Calculated properties

Formula; Symmetry; Functional; Result
NiTiO3; R3c; r2SCAN+U; "electron density of states mass 10 m_e; effective density of conduction states at 300 K 8.3e+20 per cm³; distance to the next conduction band of its spin 0.08 eV; hole mass 4.4 m_e; hole density of states mass 17 m_e; effective density of valence states at 300 K 1.7e+21 per cm³"
rhombohedral NaO6PaSc2; R3, no. 146; r2SCAN; "electron density of states mass 31 m_e; effective density of conduction states at 300 K 4.4e+21 per cm³; distance to the next conduction band 0.40 eV; hole mass 4.1 m_e; hole density of states mass 11 m_e; effective density of valence states at 300 K 9.1e+20 per cm³"
orthorhombic BaS2Te; Imm2, no. 44; r2SCAN+rVV10; "electron density of states mass 2.3 m_e; effective density of conduction states at 300 K 8.6e+19 per cm³; distance to the next conduction band 0.56 eV; hole mass 0.62 m_e; hole density of states mass 0.68 m_e; effective density of valence states at 300 K 1.4e+19 per cm³"
Cr2Ti4O11; P-1; r2SCAN+U; "electron density of states mass 3.8 m_e; effective density of conduction states at 300 K 1.9e+20 per cm³; distance to the next conduction band of its spin 0.00 eV; hole mass 29 m_e; hole density of states mass 13 m_e; effective density of valence states at 300 K 1.2e+21 per cm³"
RbKAs2S4; C2; r2SCAN+rVV10; "electron density of states mass 1.2 m_e; effective density of conduction states at 300 K 3.2e+19 per cm³; distance to the next conduction band 0.06 eV; hole mass 4.1 m_e; hole density of states mass 7.9 m_e; effective density of valence states at 300 K 5.5e+20 per cm³"
trigonal CoF9Ni2Tl3; P-3m1, no. 164; r2SCAN+U; "electron density of states mass 2.4 m_e; effective density of conduction states at 300 K 9.4e+19 per cm³; distance to the next conduction band of its spin 0.08 eV; hole mass 5.5 m_e; hole density of states mass 8.9 m_e; effective density of valence states at 300 K 6.6e+20 per cm³"
double perovskite Ca3O6Os; -; r2SCAN; "electron density of states mass 9.6 m_e; effective density of conduction states at 300 K 7.5e+20 per cm³; distance to the next conduction band of its spin 0.00 eV; hole mass 8.0 m_e; hole density of states mass 12 m_e; effective density of valence states at 300 K 1.1e+21 per cm³"
monoclinic GeO8P2Pb; C2/c, no. 15; r2SCAN; "electron density of states mass 0.57 m_e; effective density of conduction states at 300 K 1.1e+19 per cm³; distance to the next conduction band 0.40 eV; hole mass 2.3 m_e; hole density of states mass 2.4 m_e; effective density of valence states at 300 K 9.1e+19 per cm³"